* NbMoReS$_{6}$ (niobium molybdenum rhenium sulfide), neutral V$_{\mathrm{S}}$ (next to 1 Mo and 2 Re) in a sheet, 27-atom cell, from the pure elements: DFT (PBE) E$_{form}$ 2.58 eV